DFT results

Q: What does r2SCAN+rVV10 give for a parallel bilayer of MoSi2N4 with its upper layer shifted 1/6 of the cell's long diagonal from AbBcBbA AbBcBbA stacking (under a vertical pressure of 8 GPa, sites lettered from the bottom, anions in capitals, AbBcBbA BcCaCcB is at 1/3) (remark: not checked against measurements)?
A: The energy (enthalpy) relative to AbBcBbA BcCaCcB stacking is 114.63 meV per unit cell, the perpendicular distance between facing atomic planes of neighbouring layers is 2.788 angstrom and the potential step ΔV (upper minus lower vacuum) is 95.4 mV.